* a free-standing (101) film of 3 cation layers cut from monoclinic (P21/c) HfO2, bare: LDA on r2SCAN+rVV10 geometries (remark: not checked against measurements; the film left that phase as it relaxed, and what it became depends on the search) surface excess energy per unit area relative to the parent crystal, averaged over both sides 1.774 J m⁻², relative energy ΔE referenced to monoclinic P21/c bulk 1506.9 meV per cation, vacuum-level difference ΔE_vac between the two sides (absolute value) 0.00 eV